When In2Ga2P2SbAs in P2 is calculated with vdW-DF3-opt2, the energy of mixing from InGaPAs and InGaPSb in the P2221 structure is 8.539 meV/atom.